bare Co(0001), surface Co atom (bonded to 9 Co, and to Mo of the adsorbate; level with the adsorbate-free surface's top heavy atom; one of 2 alike) beside the adsorbed product of the step MoCl3* → MoCl2* + Cl* (earlier: MoCl5 dissociates at its bond to Cl, then the fragment gives Cl to the face), coverage 1.19 per nm² / r²SCAN on r²SCAN+rVV10 geometries (remark: the product may have lower forms) / Bader charge of Co (ground state): -0.22 e / Bader charge of Co (with the core hole, counting its charge): -0.28 e / local spin moment of Co (ground state): 1.31 μB / local spin moment of Co (with the core hole): 0.24 μB
bare CoSi<sub>2</sub>(111) slab whose topmost trilayer is Si–Co–Si, surface Co atom (bonded to 7 Si, and to Hf of the adsorbate; 0.6 Å below the adsorbate-free surface's top heavy atom; one of 3 alike) beside intact adsorbed HfCp(NMe2)3, at a coverage of 0.91/nm² / r²SCAN on r²SCAN+rVV10 geometries (remark: partly dissociated, with a bond stretched by over 18%) / Bader charge of Co (ground state): -1.16 e / Bader charge of Co (with the core hole, counting its charge): -0.87 e
NiSi (space group Pnma), added Co atom, having taken the site of one Ni, which it pushed off / r²SCAN / Bader charge of Co: -0.68 e / magnetic moment of Co: 0 μB / relaxation volume: 12.0 Å³ / shortest Co-Si distance: 2.22 Å / shortest Co-Ni distance: 2.32 Å
Co interstitial in a-Si<sub>4</sub>O<sub>5</sub>N<sub>2</sub>, q = 0, average of the lowest-energy sites of the cells / r²SCAN (remark: a learned potential made the glass; charge or spin leaves the guest in some cells) / Bader charge of Co: 0.56 e / net spin moment: 1 μB